Simulation summary

bare Mo(110) slab, surface Mo atom (bonded to 10 Mo, and to O and Mo of the adsorbate; level with the adsorbate-free surface's top heavy atom) beside reacted MoOCl4 (split into ClMoO (on Mo) and 3 × Cl (on Mo)), adsorbed at a surface density of 0.89 × 10¹⁴ per cm²; PBEsol ΔSCF on r2SCAN+rVV10 geometries (remark: its lab check passed, but had no case like this; other products may be lower); core-level Mo 3d5/2 binding energy (from the Fermi level, calibrated to one measured line) 227.73 eV; core-level Mo 3d5/2 binding-energy shift (relative to the substrate's own line) -0.17 eV